In the lab, unstrained SnGeSb2Te5 (trigonal, P-3m1) shows a density of 6.46 g/cm³ (X-ray density). r²SCAN+rVV10 predicts that rhombohedral SnGeSb2Te5 (space group R3m, #160) ((0001)-plane biaxial strain: -1.2%) has a lattice parameter a of 4.223 Å, a unit-cell parameter c of 54.90 Å, a D_calc of 6.303 g/cc, an average distance from each atom to its closest neighbor of 2.958 Å, a minimum first-shell coordination distance d_min of Sn of 2.935 Å and a distance from Sn to its farthest first-shell neighbor of 2.935 Å.
r²SCAN0+D4 predicts that NaNdS2 (space group R-3m) (+1% biaxial strain in the (0001) plane) has a calculated bandgap energy of 4.2 eV.
SevenNet-0 (machine-learned potential) predicts that cubic NaAgO (space group F-43m, #216) has an E_f of -0.6 eV per atom.
PBEsol gives ZnO ((0001)-plane biaxial strain: +0.75%) a strain energy of 0.530 meV per atom and a direction-averaged in-plane stress σ_ip (positive for tension) of 1.607 GPa.
PBE+D3(BJ) gives tetragonal Cs2CaH2Cl2 (space group P4/mmm, #123) a directionally averaged hole effective mass (harmonic mean) of 3.317 m₀.
PBE predicts that δ′-NbN (space group P6_3/mmc, #194) ((0001)-plane biaxial strain: +1%) has an electronic density of states near the Fermi level (within about 0.2 eV) of 0.218 states/eV per atom, a mean carrier speed at the Fermi energy of 4.521 10⁵ m/s, a strain energy of 4.681 meV per atom and a direction-averaged in-plane stress σ_ip (positive for tension) of 6.710 GPa.
r2SCAN predicts that bcc Bi (remark: doubtful: it includes the strain energy of another functional's geometry) has a structural energy difference relative to the C2/m form of 132.2 meV per atom.
HSE06@PBE gives tetragonal Li2PtF6 (space group P4_2/mnm, #136) ((001)-plane biaxial strain: +2%) a calculated bandgap energy of 4.7 eV.
SevenNet-l3i5 (machine-learned potential) predicts that SrHF (space group F-43m) has an E_f of -2.3 eV per atom.
GLLB-SC gives tetragonal HfZr2SiO8 (space group I-4, #82) (remark: doubtful) a directionally averaged hole effective mass (harmonic mean) of 2.826 m₀.
rigid-ion Morse (force field) gives tetragonal MgZn2O3 (space group I-4m2, #119) ((001)-plane biaxial strain: -1.2%) a softest optical mode frequency at q = 0 (negative if unstable) of 134.2 1/cm.
PBE gives rhombohedral GeSi3C (space group R3m, #160) ((0001)-plane biaxial strain: +1.2%) a lattice parameter a of 3.651 Å, a unit-cell parameter c of 44.97 Å, a D_calc of 3.242 g/cc, an average distance from each atom to its closest neighbor of 2.143 Å, a minimum first-shell coordination distance d_min of Si of 1.911 Å and a distance from Si to its farthest first-shell neighbor of 2.430 Å.